Simulation summary

1. Bi2SO5 (P1): r²SCAN+rVV10 calculated minimum direct band gap 2.89 eV